DFT results

Compound; Symmetry; Functional; Atomic volume [Å³ per atom]
orthorhombic NiLuSi3; No. 65; MS2; 15.5
rhombohedral InO3H3; No. 148; vdW-DF3-opt2; 9.1